First-principles data

We ran r²SCAN molecular dynamics on a struck Al lattice atom in AlF3 (176-atom α-AlF3 supercell at 0 K, 6-fold F-coordinated recoil atom, v ∥ [1 -0.81 -0.19 0.09], 38° to the nearest bond, b = 1.0 Å for the F atom 3.4 Å ahead) (remark: not checked against measurements; from the kinematics of one head-on collision with a free atom) and found that its minimum Xe ion energy to give the threshold recoil (for any lasting damage) is 72.5 eV and its minimum electron energy to give the threshold recoil (for any lasting damage) is 370 keV.